DFT results

gas-phase abstraction Ru(C6H6)(chd) + O → Ru(cyclo[CH2CHCHCHCHCH])(C6H6) + OH, chd: 1,3-cyclohexadiene | ωB97X-D3(BJ) | reacting C-H bond length in reactant 1 1.10 Å | first-reactant Mayer bond order for the C–H bond that undergoes reaction 0.94 | net charge on the Ru atom in reactant 1 by Hirshfeld partitioning 0.32 e | first-reactant Hirshfeld net charge on the reacting C -0.08 e
TS of the oxidative addition Ru(PF₃)₄(g) + CH₄(g) → RuH(CH₃)(PF₃)₄(g), singlet path | ωB97X-D3(BJ) | breaking C–H bond length 1.48 Å | MBO(C–H) for the breaking bond 0.36 | interatomic distance R(Ru-C) of the incipient bond 2.31 Å | Mayer's bond order for the nascent ruthenium-carbon bond 0.61 | interatomic distance R(Ru-H) of the incipient bond 1.64 Å | Mayer's bond order for the nascent ruthenium-hydrogen bond 0.60
reactant complex of the gas-phase abstraction Cu(Me-amd) + OH → Cu(CH3NC(CH2)NCH3) + H2O, doublet; Me-amd: N,N'-dimethylacetamidinate | ωB97X-D3(BJ) | C–H distance (bond broken in the reaction) 1.10 Å | MBO(C–H) for the bond broken during the reaction 0.94 | r_O–H (bond formed during the reaction) 5.95 Å | Mayer bond order of the new O–H bond made by the reaction 0.00